cubic K2SiF6 in #225, V_F^0 center, pure-element reservoirs, 36-atom supercell
functional: SevenNet-l3i5 (machine-learned potential)
E_form: 4.81 eV

Si5C3Ge2 in #8, Ga_Si center (site 2 of 5), 1-in-15 replacement
functional: GGA-PBEsol
cell length a: 5.709 Å
b-axis lattice constant: 3.296 Å
c-axis length: 14.81 Å
mean dopant-site bond length (CN = 3): 2.086 Å
relative change in mean atomic volume: 1.518 %

zirconium rhodium bismuth antimonide Zr2Rh2BiSb in #160, (11-20)-oriented surface, slab thickness = 4.5 Å
functional: revPBE
VBM depth below vacuum: 3.93 eV

ordered Cd0.6Hg0.2Zn0.2Te in #8
functional: r²SCAN
remark: doubtful: it includes the strain energy of another functional's geometry
ΔHf: -0.48 eV/atom